Calculated properties

amorphous TiO2 with 4.1 OH per nm², reaction [C2H5O]* + Ru(tmm)(CO)3 → [C2H5O]Ru(tmm)(CO)2* + CO (Ru(tmm)(CO)3 = tricarbonyl(trimethylenemethane)ruthenium) at a full inhibitor layer of ethanol (bound by EtOH + OH* → C2H5O* + H2O; 4.1 per nm²), less one molecule per cell,, 1.46 nm² cell / ωB97M-V//r2SCAN+rVV10 (remark: not checked against measurements; one patch of a glass that a learned potential made) / ΔEr for forming the adsorbed products from the non-interacting reactants: 0.04 eV / overall energy change of reaction from isolated reactants to isolated products: 0.31 eV
loss of one H atom from adsorbed PH3 to the Al/Co-terminated CoAl(110) surface, leaving PH2* and H* / r2SCAN+rVV10//rev-vdW-DF2 (remark: not checked against measurements; the slab's lower magnetic state isn't used) / ΔE of reaction with adsorbates at infinite separation: -1.23 eV
otherwise uncovered germanium (001) surface with 2×1 periodicity, reaction H* + Cl* → HCl(g) (recombinative desorption) at the two atoms of one dimer (Ge-H and Sn-Cl), surface supercell of 2.56 nm² / rev-vdW-DF2//r2SCAN+rVV10 (remark: not checked against measurements; the reference surface relaxed to a lower form) / reaction energy including product desorption: 1.40 eV / ΔE_rxn (adsorbed products, before desorption): 1.25 eV / desorption energy of the gas-phase product: 0.15 eV
the reaction Ir(hfac)* + O* → Ir(CF3C(O)CC(CF3)O)* + OH* on Ir(211), hfac: hexafluoroacetylacetonate / rev-vdW-DF2 (remark: this method puts whole depositions too far uphill) / ΔE of reaction with adsorbates at infinite separation: 0.08 eV
HF* → F* + H* on Si-terminated TiSi2(111) in the C54 structure / rev-vdW-DF2 (remark: not checked against measurements) / ΔE of reaction with adsorbates at infinite separation: -1.18 eV
bare (111) face of copper, reaction HfI4 → HfI3* + I* at a full inhibitor layer of acetic acid (bound by AcOH → C2H3O2* + ½ H2; 6.7 per nm²), supercell area of 1.48 nm² / r2SCAN+rVV10 (remark: not checked against measurements; the inhibitors move aside, over an unknown barrier) / ΔEr for forming the adsorbed products from the non-interacting reactants: -2.25 eV
bare TiN(100), reaction [C4H9O3P]H* + MoCl5 → [C4H9O3P]MoCl4* + HCl at a full inhibitor layer of butylphosphonic acid (bound by BuPO3H2 → PC4H10O3* + ½ H2; 5.6 per nm²), less one molecule per cell,, 1.78 nm² cell / r2SCAN+rVV10 (remark: not checked against measurements; other bonds change too) / ΔEr for forming the adsorbed products from the non-interacting reactants: -0.86 eV
the reaction CH3CCH3* + O* → CH3CCH2* + OH* on W(110) / RPBE//rev-vdW-DF2 (remark: not checked against measurements) / ΔE of reaction with adsorbates at infinite separation: 0.12 eV
reaction cyclo[CH(SiH)CHCHCHCH]* → (Cp)* + SiH* on Sc/Si-terminated ScSi(010) (axes c < a < b) / RPBE//rev-vdW-DF2 (remark: not checked against measurements; the program warned about an electronic state) / ΔE of reaction with adsorbates at infinite separation: -1.51 eV
elementary step SiH2I* → SiHI* + H* on the Si-terminated (210) surface of TiSi (cell with b < c < a) / r2SCAN+rVV10//rev-vdW-DF2 (remark: not checked against measurements) / ΔE of reaction with adsorbates at infinite separation: 0.10 eV
dried a-SiO2 substrate with strained Si exposed at the surface and free OH at 1.4 groups/nm², reaction MoCl5 → MoCl4* + Cl* at a full inhibitor layer of aniline (bound by aniline → C6H6N* + H*; 1.4 per nm²), supercell area of 1.45 nm² / HSE06-D3(BJ)//r2SCAN+rVV10 (remark: not checked against measurements; one patch of a glass that a learned potential made; the slab has a lower form) / ΔEr for forming the adsorbed products from the non-interacting reactants: -1.03 eV
fluorinated (111) facet of bixbyite In2O3 carrying 10.1 F per square nanometre, etch step *InF4 + *O + HF(g) + HF(g) → *InF4-F + *O-H + HF(g) (HF splitting its H-F bond over InF4 and O, with a second HF as the proton's relay), cell area 1.78 nm² / HSE06-D3(BJ)//r2SCAN+rVV10 (remark: not checked against measurements; the surface has many forms, and lower ones may exist) / ΔEr from isolated reactants to desorbed products: -0.70 eV / energy of the adsorbed products relative to the separated reactants, before desorption: -1.50 eV / desorption energy of the volatile product: 0.81 eV
bare Ru(0001), reaction RuO4 → RuO4* (between the inhibitors) at a full inhibitor layer of butanethiol (bound by BuSH → C4H9S* + ½ H2; 5.7 per nm²), 1.57 nm² cell / optB88-vdW//r2SCAN+rVV10 (remark: not checked against measurements; its electronic state is in doubt; the inhibitors move aside, over an unknown barrier) / ΔEr for forming the adsorbed products from the non-interacting reactants: -2.71 eV
BH2Br(ads) → BH2(ads) + Br(ads) on the Mo(321) surface / RPBE//rev-vdW-DF2 (remark: not checked against measurements) / ΔE of reaction with adsorbates at infinite separation: -1.69 eV
hydroxylated m-ZrO2(-111) slab carrying 4.5 bridging OH per nm², reaction AcOH → OAc* + H* (by O-H scission; AcOH = acetic acid), supercell area of 1.33 nm² / optB88-vdW//r2SCAN+rVV10 (remark: not checked against measurements) / ΔEr for forming the adsorbed products from the non-interacting reactants: -1.35 eV
the reaction NHNH* → NHN* + H* on Rh(111) / r2SCAN+rVV10//rev-vdW-DF2 (remark: not checked against measurements; the slab's lower magnetic state isn't used) / ΔE of reaction with adsorbates at infinite separation: -0.21 eV
reaction HI* → H* + I* on N-terminated ε-TaN(10-11) / rev-vdW-DF2 (remark: not checked against measurements) / ΔE of reaction with adsorbates at infinite separation: -2.51 eV
model native oxide of Cu: Cu2O(100), bridging OH coverage 5.6 per nm², reaction O-H* + Hf(NO3)4 → O-Hf(NO3)3* + HNO3, supercell area of 1.43 nm² / rev-vdW-DF2//r2SCAN+rVV10 (remark: not checked against measurements) / ΔEr for forming the adsorbed products from the non-interacting reactants: -0.97 eV / overall energy change of reaction from isolated reactants to isolated products: -0.58 eV / E_des of the gaseous product: 0.39 eV
loss of one H atom from adsorbed CH2N to the Co/Si-terminated CoSi(100) surface, leaving HCN* and H* / RPBE//rev-vdW-DF2 (remark: not checked against measurements) / ΔE of reaction with adsorbates at infinite separation: 0.44 eV
SiH2CH3* → CH3* + SiH2* on Ni/Si-terminated NiSi(111) / r2SCAN+rVV10//rev-vdW-DF2 (remark: not checked against measurements) / ΔE of reaction with adsorbates at infinite separation: -0.56 eV
surface step CH3C(ads) → CH2C(ads) + H(ads) on CsCl-structured RuSi(110) with mixed Ru/Si termination / r2SCAN+rVV10//rev-vdW-DF2 (remark: not checked against measurements) / ΔE of reaction with adsorbates at infinite separation: 0.00 eV
Re(0001) at a terrace loading of 5.7 Cl/nm², etch step *ReCl3 + *Cl → ReCl4(g) (the Re is an adatom, and takes Cl from the terrace), cell area 1.05 nm² / RPBE//r2SCAN+rVV10 (remark: not checked against measurements) / surface reaction energy before product desorption: 0.02 eV / reaction energy to the adsorbed product in its most stable configuration found: -0.23 eV
W native oxide, modeled as a-WO3 with 4.1 OH/nm², reaction O-H* + butanal → O-(butanal·H)*, supercell area of 1.46 nm² / rev-vdW-DF2//r2SCAN+rVV10 (remark: not checked against measurements; one patch of a glass that a learned potential made) / ΔEr for forming the adsorbed products from the non-interacting reactants: -0.69 eV
amorphous SiOCN with 11% H (modelled as Si40O40N18C10H14), reaction Si-N + HF → Si-F + H-N of one molecule with one Si-N bond, lowest found in a search over such bonds / rev-vdW-DF2 on r2SCAN+rVV10 geometries (remark: the same calculation in r2SCAN+rVV10 missed its lab check on reaction energies; the glass is a bond-switching model) / ΔrE relative to the infinitely separated molecule and glass, negative if exoergic: -1.43 eV